Computed values

Zn12GaAl3Sb8Te10 (P21212) / r²SCAN+rVV10 / theoretical energy band gap 0.58 eV
lutetium gallium molybdenum oxide Lu$_3$Ga$_3$Mo$_2$O$_{12}$ (Ia$\bar{3}$d, No. 230) / r²SCAN+U / net spin moment 0.00 μ_B/atom
beryllium tantalum telluride BeTa$_4$Te$_4$ (Pbam, No. 55) / rev-vdW-DF2 / net spin moment 0.00 μ_B/atom
molybdenum rhenium silicide MoReSi$_2$ (P2$_1$, No. 4), (101) surface plane / r²SCAN / γ$_{surf}$ 2.35 J/m²
Ta2SbAs (P-6m2) / r²SCAN+rVV10 / net spin moment 0.00 μ_B/atom
strontium ruthenium oxide Sr$_2$Ru$_2$O$_7$ (Cmc2$_1$, No. 36) / HSE06, on the structure from r²SCAN / ε$_{inf}$ 6.80
WOF$_3$ (P2$_1$2$_1$2$_1$, No. 19) / r²SCAN+U / B$_0$ 37 GPa
BaNiO3(11-20) (No. 185), spin-unpolarized / LDA / γ$_{surf}$ 0.74 J/m²